Calculated properties

La3CuSnSe7 (P6_3, No. 173), uniaxially strained by -4.5% along [11-20] by RS-DDH → computed smallest direct gap 1.981 eV
Sr2SH2 (I4/mmm, No. 139) by B1WC → computed band gap 3.63 eV
RuNiCuAl2 (I4mm, No. 107), uniaxially strained by -1.2% along [110] by SevenNet-l3i5 (machine-learned potential) → volume 12.6 Å³ per atom
Na2TlNbO4 (I-42m, No. 121) by r2SCAN meta-GGA → mean electron effective mass 0.65 electron masses
ordered Ga0.5Al0.5Sb (R3m, No. 160) by DFT-LDA → computed smallest direct gap 0.369 eV
Cs2PuCl6 (P-3m1, No. 164), +1.6% isotropic strain within the (11-20) plane by GGA-PBEsol → largest spin moment on one atom 3.955 μB, energy relative to the unstrained cell 1.172 meV/atom, mean in-plane stress, positive in tension 0.357 GPa
YVOSe2 (C2/m), at 2.5 GPa by HISS (remark: doubtful) → computed band gap 0.72 eV
Hf2Zr2C (P-3m1, No. 164) by SevenNet-l3i5 (machine-learned potential) (remark: without LO-TO splitting) → highest zone-center phonon frequency 484 cm⁻¹
BeZn2O3 (Imm2) by vdW-DF3-opt2 → volume 10.0 Å³ per atom
WNi3 (I4/mmm, No. 139) by r2SCAN meta-GGA → density of states within about 0.2 eV of the Fermi level 0.644 states/eV per atom, mean Fermi velocity 3.265 10⁵ m/s, Drude plasma energy (mean over directions) 4.310 eV, Drude plasma energy (in the basal plane) 4.953 eV, resistivity times mean free path, ρλ (mean over directions) 9.886 10⁻¹⁶ Ω m², resistivity times mean free path, ρλ (in the basal plane) 7.557 10⁻¹⁶ Ω m²
Rh2PtAl (P4/mmm, No. 123) by r2SCAN meta-GGA → density of states within about 0.2 eV of the Fermi level 0.713 states/eV per atom, mean Fermi velocity 4.751 10⁵ m/s, Drude plasma energy (mean over directions) 6.098 eV, Drude plasma energy (in the basal plane) 5.951 eV, Drude plasma energy (along c) 6.381 eV, resistivity times mean free path, ρλ (mean over directions) 7.656 10⁻¹⁶ Ω m²
Li3BrI2 (Imm2, No. 44) by GGA-PBEsol → mean electronic relative permittivity 3.174, long-wavelength refractive index (mean over directions) 1.782
ordered BeS0.5Se0.5 (P-4m2, No. 115), under an applied pressure of 3 GPa by GGA-PBEsol → computed band gap 2.21 eV
InAs (P4/nmm, No. 129) by vdW-DF-cx → lowest optical phonon at the zone centre (negative if imaginary) 61.27 cm⁻¹
MgVN2 (R-3m, No. 166) by HSE06 hybrid DFT → computed band gap 0.00 eV
La2ZnNiO6 (R-3) by r2SCAN meta-GGA → lowest optical phonon at the zone centre (negative if imaginary) 67.82 cm⁻¹